r2SCAN gives baghdadite (Ca3ZrSi2O9) a static k value of 11.6. Experiment gives it a static permittivity of 10.6 (cuspidine, ceramic, microwave frequency).
BLYP gives cubic BAs in F-43m a static k value of 9.8.